Simulation summary

* L12 FePt3 [Pm-3m]: PBEsol bulk modulus B_0 260 GPa
* Ca7Sn16WO32 [P1]: r2SCAN bulk modulus B_0 74 GPa
* YIr2Si2 [I4/mmm]: PBEsol bulk modulus B_0 191 GPa
* InBr [Cmcm]: r²SCAN+rVV10 bulk modulus B_0 21 GPa
* La2Pd5Ge2 [P4/mmm]: r2SCAN bulk modulus B_0 112 GPa
* Zr5AlPb3 [P63/mcm]: r2SCAN bulk modulus B_0 106 GPa
* Sm3AgN [Imma]: r2SCAN bulk modulus B_0 84 GPa
* Tl3S4 [R-3m]: r²SCAN+rVV10 bulk modulus B_0 43 GPa
* ZrNbTe4 [C2/m]: r²SCAN+rVV10 bulk modulus B_0 31 GPa
* Mn4FeAl5 [P4/m]: r2SCAN bulk modulus B_0 105 GPa
* TlAlF4 [P4/mbm]: r²SCAN+rVV10 bulk modulus B_0 63 GPa
* olivine-type Tm2ZnS4: r2SCAN bulk modulus B_0 75 GPa
* Ge5TeSe4 [Cm]: r²SCAN+rVV10 bulk modulus B_0 38 GPa
* Pt13B2 [P-1]: r2SCAN bulk modulus B_0 235 GPa
* ScInS3 [C2/m]: r2SCAN bulk modulus B_0 48 GPa
* HfZr9In2 [P4/mmm]: r2SCAN bulk modulus B_0 98 GPa